DFT results

Task: estimate the r²SCAN result for the B interstitial (B_{i}) in MoN (molybdenum mononitride) [#62] (ground-state configuration, B kicks out N and occupies its site, 1 N neighbours, host N off lattice sites).
Answer: Bader charge on B 0.39 e and boron atomic volume V from Bader partitioning 6.0 Å³

Q: What does r²SCAN give for a Ga atom (bonded to 4 O; 3.82 Å from the defect) at interstitial H (charge -1; as a hydroxyl; nearest metals Ga at 2.4 Å, Zn at 2.5 Å, Zn at 2.6 Å, Zn at 2.6 Å and Ga at 2.7 Å) in amorphous Ga-Zn oxide (Ga:Zn = 2:1) (remark: not checked against measurements; a learned potential made the glass; metals trap two of the electrons; includes a lasting rearrangement of the glass; without the cell's charged background, about 0.2 eV higher per unit of positive charge; with the core hole its sign may differ)?
A: The initial-state Ga 1s core-level binding energy shift relative to the Ga average in the defect-free film is -0.05 eV and the initial-state Ga 1s core-level binding energy shift relative to the same atom in the defect-free structure is 0.05 eV.